According to PBEsol, a neutral N monovacancy in MnN$_{2}$W [P6$_{3}$/mmc, No. 194] (32 atoms/cell) has a density of states within about 0.4 eV of the Fermi level of 0.531 states/eV per atom, a spin polarisation near the Fermi level of -5.56 % and a largest spin moment on one atom of 2.430 μB.